DFT results

MACE-MPA-0+D3(BJ) (machine-learned potential) gives Sr2CdPBi (Cmc2_1, no. 36) a bulk modulus K of 40 GPa.
DFT (PBEsol) predicts that Zr3GaC (Pm-3m, no. 221) has a bulk modulus K of 146 GPa.
r2SCAN meta-GGA gives CrMn2Pd (Fm-3m, no. 225) (remark: doubtful: the cell is unstable against strain in DFT) a bulk modulus K of 112 GPa.
SevenNet-0 (machine-learned potential) gives MoIr3 (I4/mmm) a bulk modulus K of 315 GPa.